When a Zn atom (bonded to 4 O at 1.89 to 2.02 Å) in amorphous InGaZnO4 (cooled at 3 K/ps) (defect-free, quenched sample 7) is calculated with r²SCAN (remark: such values missed their lab check; a learned potential made the glass; the sign means little, as η is near 1), the nuclear quadrupole coupling constant C_Q of ⁶⁷Zn is 19.6 MHz and the EFG asymmetry parameter η is 0.94.